Simulation summary

We ran r²SCAN on cubic perovskite caesium cadmium fluoride (Pm-3m) (remark: doubtful) and found that its harmonic mean of the directional hole effective masses is 0.976 m_e.
When a 2D sheet of ordered W0.5Mo0.5O3 is calculated with r²SCAN, the harmonic mean of the directional hole effective masses is 1.167 m_e.
When W3MoTe8 (P-6m2) (+2.4% uniaxial strain along [11-20]) is calculated with GGA-PBEsol (remark: doubtful), the harmonic mean of the directional hole effective masses is 1.308 m_e.
We ran GGA-PBEsol on PbAl2ZrO6 (P4/mmm) (using the BaAl2ZrO6 cell parameters) (remark: doubtful) and found that its harmonic mean of the directional hole effective masses is 2.194 m_e.
We ran GGA-PBE on AlB3N4 (P3m1) (ε_biax = +2% in the (11-20) plane) and found that its harmonic mean of the directional hole effective masses is 0.935 m_e, its E_strained − E_unstrained is 12.28 meV/atom and its average in-plane normal stress (+ tensile, − compressive) is 14.23 GPa.
When SrPbTi2O6 (P4/mmm) (ε_biax = +0.75% in the (001) plane) is calculated with GGA-PBE (remark: doubtful), the harmonic mean of the directional hole effective masses is 1.567 m_e.
When h-BN (P63/mmc) (-1.5% uniaxial strain along [1-100]) is calculated with LDA (remark: doubtful), the harmonic mean of the directional hole effective masses is 1.091 m_e.
When lonsdaleite (carbon) (P6_3/mmc) (8 GPa) is calculated with LDA (VWN), the harmonic mean of the directional hole effective masses is 0.461 m_e. In experiments on C (diamond, Fd-3m), the hole mass is 1.1 m_e (single crystal, 1e+16 carriers per cm³, 300 K, type IIb, p-type, optical).
We ran GGA-PBE on lanthanum orthoniobate (I4_1/a) (ε_biax = -0.75% in the (001) plane) (remark: doubtful) and found that its harmonic mean of the directional hole effective masses is 2.169 m_e.
When ordered Cd0.5Zn0.5Te (P3m1) (ε_biax = -0.75% in the (0001) plane) is calculated with mBJ, the harmonic mean of the directional hole effective masses is 0.375 m_e.
We ran GGA-PBEsol on ScGa2AlO6 (R3) (ε_biax = -1.5% in the (0001) plane) (remark: doubtful) and found that its harmonic mean of the directional hole effective masses is 2.047 m_e.
When Y2Sc3InN6 (Cm) (-3.6% (001) biaxial strain, out-of-plane dimension fixed) is calculated with GGA-PBE, the harmonic mean of the directional hole effective masses is 0.399 m_e, the E_strained − E_unstrained is 49.85 meV/atom and the average in-plane normal stress (+ tensile, − compressive) is -18.42 GPa.
We ran GGA-PBEsol on a sheet of GaTe and found that its harmonic mean of the directional hole effective masses is 2.195 m_e and its average two-dimensional elastic modulus E_2D is 58.93 N/m.
We ran GLLB-SC on BaPb2S3 (P-3m1) (remark: doubtful) and found that its harmonic mean of the directional hole effective masses is 0.336 m_e.
When ScAl3O6 (Cm) is calculated with vdW-DF-cx, the harmonic mean of the directional hole effective masses is 3.600 m_e.
When Ag6SiCrO8 (R3) (on the lattice of Ag6SiMoO8) is calculated with PBEsol+U (remark: doubtful: it relaxed to a cell whose proportions differ from the given one's by over 8%), the harmonic mean of the directional hole effective masses is 2.257 m_e.
We ran GGA-PBEsol on a sheet of PdTe2 (-1% biaxial strain in its plane) (remark: doubtful) and found that its harmonic mean of the directional hole effective masses is 0.338 m_e.
We ran GGA-PBE on ordered CdS0.5Se0.5 (R3m) (under +5.4% shear between [11-20] and [0001]) and found that its harmonic mean of the directional hole effective masses is 0.239 m_e, its E_strained − E_unstrained is 3.514 meV/atom and its shear stress is 0.746 GPa.
We ran GGA-PBEsol on H2HgGeO4 (Pmc2_1) and found that its harmonic mean of the directional hole effective masses is 1.690 m_e.
When ordered Ga0.5Al1.5O3 (Cm) is calculated with r²SCAN, the harmonic mean of the directional hole effective masses is 3.944 m_e.
When dirubidium telluride (P6_3/mmc) is calculated with vdW-DF-cx, the harmonic mean of the directional hole effective masses is 0.450 m_e.
When CsHgSbSe3 (Cmc2_1) (ε_biax = +1% in the (100) plane) is calculated with LDA, the harmonic mean of the directional hole effective masses is 0.492 m_e, the E_strained − E_unstrained is 0.690 meV/atom and the average in-plane normal stress (+ tensile, − compressive) is 0.395 GPa.
When a sheet of Bi2S3 (-1% biaxial strain in its plane) is calculated with PBEsol+D3(BJ) (remark: doubtful), the harmonic mean of the directional hole effective masses is 0.436 m_e.
We ran mBJ on ScInAlN3 (I4mm) and found that its harmonic mean of the directional hole effective masses is 0.661 m_e.